CaNi<sub>2</sub>(PO<sub>4</sub>)<sub>2</sub> [C2/c, #15]
functional: HSE06
computed least direct gap: 4.52 eV

TlCuPdF5 [Imma]
functional: HSE06
computed least direct gap: 2.13 eV